Relaxed structures from a DFT study of Mo(CH2CHCH2)Cp(CO)2 adsorbed on Mo(321) precovered with 1.8 CH2CHCH2 per nm²

They can include metastable forms and reference structures, such as a clean host or a free molecule. Learned potentials proposed many of the starting structures, and made any amorphous part.

A slab (C19H25Mo100O2), relaxed in rev-vdW-DF2 with the first 45 atoms held:
146
Lattice="13.6343 0 0 -5.9991 12.2436 0 0 0 32.5" pbc="T T F"
Mo 0 0 6
Mo 2.363 1.36 6
Mo 4.727 2.721 6
Mo 7.09 4.081 6
Mo 9.453 5.442 6
Mo -1.818 6.802 6
Mo 0.545 8.162 6
Mo 2.909 9.523 6
Mo 5.272 10.883 6
Mo 9.271 0.291 6.841
Mo 11.635 1.652 6.841
Mo 0.364 3.012 6.841
Mo 2.727 4.373 6.841
Mo 5.09 5.733 6.841
Mo 7.453 7.093 6.841
Mo -3.818 8.454 6.841
Mo -1.454 9.814 6.841
Mo 0.909 11.175 6.841
Mo 4.908 0.583 7.683
Mo 7.272 1.943 7.683
Mo 9.635 3.304 7.683
Mo -1.636 4.664 7.683
Mo 0.727 6.025 7.683
Mo 3.09 7.385 7.683
Mo 5.454 8.745 7.683
Mo 7.817 10.106 7.683
Mo -3.454 11.466 7.683
Mo 0.545 0.875 8.525
Mo 2.909 2.235 8.525
Mo 5.272 3.595 8.525
Mo 7.635 4.956 8.525
Mo 9.998 6.316 8.525
Mo -1.272 7.677 8.525
Mo 1.091 9.037 8.525
Mo 3.454 10.397 8.525
Mo 5.817 11.758 8.525
Mo 9.817 1.166 9.366
Mo 12.18 2.526 9.366
Mo 0.909 3.887 9.366
Mo 3.272 5.247 9.366
Mo 5.636 6.608 9.366
Mo 7.999 7.968 9.366
Mo -3.272 9.328 9.366
Mo -0.909 10.689 9.366
Mo 1.454 12.049 9.366
Mo 3.084 0.116 10.215
Mo 5.456 1.471 10.222
Mo 7.816 2.839 10.224
Mo 10.174 4.197 10.216
Mo -1.089 5.552 10.223
Mo 1.271 6.92 10.224
Mo 3.629 8.279 10.216
Mo 6.001 9.633 10.223
Mo -5.273 11.001 10.224
Mo 12.387 0.413 11.066
Mo 1.116 1.784 11.073
Mo 3.482 3.145 11.069
Mo 5.843 4.495 11.066
Mo 8.206 5.865 11.073
Mo -3.063 7.226 11.07
Mo -0.701 8.575 11.066
Mo 1.662 9.946 11.073
Mo 4.027 11.308 11.069
Mo 7.997 0.7 11.917
Mo 10.354 2.058 11.878
Mo -0.931 3.406 11.857
Mo 1.453 4.781 11.918
Mo 3.81 6.14 11.879
Mo 6.159 7.487 11.858
Mo 8.543 8.862 11.917
Mo -2.734 10.221 11.877
Mo -0.386 11.568 11.856
Mo 3.654 0.953 12.769
Mo 6.01 2.32 12.784
Mo 8.378 3.668 12.79
Mo 10.743 5.032 12.771
Mo -0.535 6.4 12.785
Mo 1.833 7.749 12.79
Mo 4.198 9.115 12.77
Mo 6.554 10.484 12.782
Mo -4.711 11.831 12.788
Mo 12.87 1.284 13.463
Mo 1.596 2.603 13.463
Mo 3.959 3.996 13.456
Mo 6.326 5.366 13.464
Mo 8.686 6.683 13.464
Mo -2.586 8.076 13.457
Mo -0.22 9.446 13.463
Mo 2.14 10.764 13.463
Mo 4.503 12.158 13.456
Mo 8.567 1.538 14.288
Mo 10.953 2.934 14.294
Mo 2.023 5.62 14.289
Mo 4.409 7.016 14.293
Mo -4.523 9.703 14.286
Mo -2.137 11.097 14.291
Mo 6.196 0.232 14.351
Mo -0.347 4.309 14.352
Mo 6.739 8.397 14.353
H 5.192 2.112 16.186
H -1.353 6.177 16.194
C 7.691 9.299 16.247
H 5.722 10.292 16.17
C 5.699 1.149 16.277
C 7.15 1.107 16.261
C -1.633 4.003 16.273
C -0.843 5.215 16.285
C 0.608 5.18 16.264
C 5.452 8.113 16.271
C 6.237 9.332 16.265
C -1.097 12.182 16.266
H 3.817 0.118 16.401
H 7.629 2.098 16.412
H 10.915 4.178 16.412
H 1.084 6.173 16.415
H 4.365 8.282 16.408
H 8.159 10.301 16.375
H 7.645 0.313 16.837
H -1.261 3.141 16.845
H 1.107 4.383 16.833
H 8.192 8.523 16.843
H -0.727 11.323 16.842
H 5.831 7.263 16.855
H -4.684 10.562 18.922
H 6.479 9.474 19.104
O 12.659 1.251 19.36
C 8.537 10.059 19.793
C 7.226 9.493 19.893
C 12.9 0.424 20.148
C -4.423 9.825 21.022
C 7.104 8.907 21.191
H -3.409 10.136 21.262
Mo 7.306 11.242 21.412
H 1.813 1.063 21.615
H 6.236 8.378 21.573
C 5.4 11.441 21.752
C 8.328 9.115 21.884
O 4.252 11.536 21.937
C 0.839 0.911 22.086
H 0.184 1.783 22.082
H 8.549 8.79 22.898
C -5.28 12.197 23.123
H -4.419 11.591 23.414
C 7.065 11.904 23.637
H 12.33 0.461 23.731
H 6.96 11.096 24.364

A slab (C9H15Mo99), relaxed in rev-vdW-DF2 with the first 45 atoms held:
123
Lattice="13.6343 0 0 -5.9991 12.2436 0 0 0 25" pbc="T T F"
Mo 0 0 6
Mo 2.363 1.36 6
Mo 4.727 2.721 6
Mo 7.09 4.081 6
Mo 9.453 5.442 6
Mo -1.818 6.802 6
Mo 0.545 8.162 6
Mo 2.909 9.523 6
Mo 5.272 10.883 6
Mo 9.271 0.291 6.841
Mo 11.635 1.652 6.841
Mo 0.364 3.012 6.841
Mo 2.727 4.373 6.841
Mo 5.09 5.733 6.841
Mo 7.453 7.093 6.841
Mo -3.818 8.454 6.841
Mo -1.454 9.814 6.841
Mo 0.909 11.175 6.841
Mo 4.908 0.583 7.683
Mo 7.272 1.943 7.683
Mo 9.635 3.304 7.683
Mo -1.636 4.664 7.683
Mo 0.727 6.025 7.683
Mo 3.09 7.385 7.683
Mo 5.454 8.745 7.683
Mo 7.817 10.106 7.683
Mo -3.454 11.466 7.683
Mo 0.545 0.875 8.525
Mo 2.909 2.235 8.525
Mo 5.272 3.595 8.525
Mo 7.635 4.956 8.525
Mo 9.998 6.316 8.525
Mo -1.272 7.677 8.525
Mo 1.091 9.037 8.525
Mo 3.454 10.397 8.525
Mo 5.817 11.758 8.525
Mo 9.817 1.166 9.366
Mo 12.18 2.526 9.366
Mo 0.909 3.887 9.366
Mo 3.272 5.247 9.366
Mo 5.636 6.608 9.366
Mo 7.999 7.968 9.366
Mo -3.272 9.328 9.366
Mo -0.909 10.689 9.366
Mo 1.454 12.049 9.366
Mo 3.084 0.118 10.219
Mo 5.454 1.476 10.227
Mo 7.818 2.837 10.216
Mo 10.179 4.193 10.213
Mo -1.083 5.552 10.217
Mo 1.278 6.916 10.226
Mo 3.639 8.278 10.226
Mo 6 9.64 10.219
Mo -5.277 11.004 10.219
Mo 12.385 0.414 11.071
Mo 1.122 1.786 11.08
Mo 3.469 3.138 11.053
Mo 5.838 4.502 11.067
Mo 8.211 5.862 11.055
Mo -3.062 7.218 11.059
Mo -0.7 8.572 11.063
Mo 1.664 9.947 11.074
Mo 4.029 11.298 11.074
Mo 8.003 0.7 11.915
Mo 10.353 2.048 11.864
Mo -0.929 3.402 11.865
Mo 1.446 4.771 11.933
Mo 3.809 6.131 11.896
Mo 6.186 7.51 11.925
Mo 8.555 8.87 11.902
Mo -2.737 10.216 11.872
Mo -0.383 11.555 11.858
Mo 6 2.328 12.734
Mo 3.659 0.972 12.767
Mo 8.366 3.673 12.777
Mo 10.743 5.029 12.762
Mo -0.526 6.403 12.762
Mo 1.858 7.771 12.793
Mo 4.188 9.142 12.796
Mo 6.561 10.498 12.782
Mo -4.704 11.851 12.776
Mo -0.231 9.418 13.45
Mo 12.873 1.301 13.465
Mo 1.598 2.64 13.475
Mo 3.982 4.013 13.504
Mo 6.407 5.332 13.466
Mo 8.714 6.684 13.471
Mo -2.584 8.046 13.462
Mo 2.122 10.778 13.479
Mo 4.507 12.162 13.465
Mo 6.758 8.325 14.237
Mo -4.513 9.679 14.237
Mo 6.206 0.148 14.336
Mo 8.55 1.52 14.278
Mo 10.924 2.906 14.281
Mo 4.353 6.889 14.333
Mo -2.164 11.083 14.28
Mo -0.392 4.317 14.379
Mo 1.902 5.669 14.383
C 5.235 4.9 15.436
H 4.624 3.935 15.539
H 6.307 4.643 15.631
H -1.817 6.172 15.966
C -1.815 3.994 16.226
C -1.192 5.301 16.176
C 7.158 1.037 16.251
H 10.708 4.044 16.3
H 2.787 5.138 16.316
C 0.239 5.453 16.306
C 4.733 5.984 16.282
C 3.291 6.142 16.262
C -1.007 11.971 16.284
H 0.573 6.501 16.384
H 4.388 0.612 16.526
H 6.657 1.984 16.502
C 0.422 12.053 16.499
H 8.212 1.012 16.6
H -1.465 11.026 16.637
H 0.97 11.146 16.763
H -1.385 3.245 16.904
H 0.74 4.782 17.016
H 5.373 6.45 17.035
H 2.852 6.853 16.971
